GGA-PBE run on InGaAl2N4 (P3m1), (11-20) surface, 8.1 Å film (remark: doubtful: it includes the strain energy of another functional's geometry) finished: E_surf = 1.51 J/m^2
PET-OMAD-S (machine-learned potential) run on Pt6Ta2Si (P-6) finished: bulk modulus B = 236 GPa
LDA run on ZrSnSe4 (P2/m) finished: average volume per atom = 24.6 Å³/atom
PET-OMAD-S (machine-learned potential) run on InAlNSb (R3m), neutral In-on-Al antisite, 28-atom cell, from the pure elements finished: formation enthalpy = 1.32 eV
PET-OMat-S (machine-learned potential) run on scandium aluminum nitride (ScAlN2) (I41/amd) finished: heat of formation = -1.50 eV/atom
BLYP run on C1b SnMnAu, neutral vacancy on the tin sublattice (V_{Sn}), relative to the pure elements, supercell of 24 atoms (remark: doubtful: it includes the strain energy of another functional's geometry) finished: formation enthalpy = 1.18 eV
GGA-PBE run on (110) ThSi2-type barium digermanide surface, 6.7 Å slab finished: mean density of states in a window of roughly ±0.2 eV centred on EF = 0.291 states/eV per atom
GGA-PBEsol run on (001) monoclinic zinc tungstate surface, 10.0 Å slab (remark: doubtful: it includes the strain energy of another functional's geometry) finished: E_surf = 1.17 J/m^2
rev-vdW-DF2 run on Nb2S3Se (P3m1) (remark: doubtful) finished: mean density of states in a window of roughly ±0.4 eV centred on EF = 0.689 states/eV per atom
LDA run on GeBi2Te4 (R-3m), neutral Bi-on-Ge antisite, 28-atom cell, from the pure elements (remark: doubtful: it includes the strain energy of another functional's geometry) finished: formation enthalpy = -0.11 eV
GGA-PBEsol run on (11-20) wurtzite aluminum nitride surface, 7.8 Å slab finished: CBM depth below vacuum = 2.98 eV [expt.: AlN (P63mc): electron affinity = 1.9 eV]
SevenNet-l3i5+D3(BJ) (machine-learned potential) run on Ge3SiO8 (C2/m) finished: heat of formation = -1.96 eV/atom